Calculated properties

With DFT-r2SCAN, we obtain for Ta3MoSnP3 (Amm2) an E_form of -0.5 eV/atom.
Calculations on Ni3Sn-type Ti3In with DFT-r2SCAN yield a cell parameter a of 5.899 Å, a unit-cell parameter c of 4.772 Å, a mass per unit volume of 5.967 g cm⁻³ and a mean NN distance of 2.928 Å. When Ti3In (P63/mmc) is measured, a = 5.89 Å (D0_19 (Ni3Sn type), 298 K, X-ray diffraction).
Calculations on Na2TlInBr4 (P2/m) (+3% uniaxial strain along [100]) with MACE-MPA-0 (machine-learned potential) yield a lowest ω_opt(Γ) (< 0 if imaginary) of 29.07 cm^-1.
With DFT-HSE06, we obtain for SrCa3Ga2 (P4mm) a cell volume per atom of 32 Å3/atom.
With DFT-PBEsol, we obtain for Ba3Y (P-6m2) (remark: without LO-TO splitting) an ω_max(Γ) of 111 cm^-1.
With DFT-PBEsol, we obtain for rhombohedral trinickel carbide (remark: without LO-TO splitting) an ω_max(Γ) of 705 cm^-1.
Calculations on InAl3P2As2 (Amm2) (uniaxially strained by +2.4% along [100]) with PET-OMat-S (machine-learned potential) yield an average lattice thermal conductivity at 300 K of 22.05 W/m-K and an isotopically pure lattice thermal conductivity κ_pure at 300 K, averaged over x, y and z of 22.09 W/m-K.
Calculations on V3Ru (Cmcm) (same cell size and shape as Ti3Ru) with DFT-HSE06 yield a near-Fermi-level density of states (DOS, window half-width ≈ 0.2 eV) of 0.505 states/eV per atom.